According to DFT-LDA, ZrO2 + 6.25 at.% Si + 6.25 at.% Sn (cation basis), orthorhombic Pbca, antipolar (no applied stress, one SQS realization with cell contents Zr28Si2Sn2O64) (remark: not checked against measurements; the monoclinic phase is strongly distorted; a more distorted form of the stress-free monoclinic phase is lower) has an energy relative to the m-phase of 44.3 meV per formula unit. According to DFT (PBEsol), P42/nmc tetragonal ZrO2 containing 6.25% aluminum and 6.25% vanadium on the metal sites (no applied stress, one SQS realization with cell contents Zr28Al2V2O64) (remark: the same calculation in r2SCAN+rVV10 missed its lab check; the tetragonal cell is distorted, and is tetragonal only on average) has an energy relative to the m-phase of 5.2 meV per formula unit.